First-principles data

When YV<sub>2</sub>O<sub>6</sub> (space group C2/m, no. 12) is calculated with r²SCAN, the average distance from the Y site to its 6 nearest neighbors is 2.276 Å.
When Y<sub>2</sub>Zr<sub>2</sub>Se<sub>3</sub>S<sub>3</sub> (space group Pm, no. 6) is calculated with r²SCAN, the average distance from the Y site to its 6 nearest neighbors is 2.794 Å.
We ran r²SCAN on Ag<sub>2</sub>YGaGeO<sub>6</sub> (space group C2, no. 5) and found that its average distance from the Y site to its 6 nearest neighbors is 2.249 Å.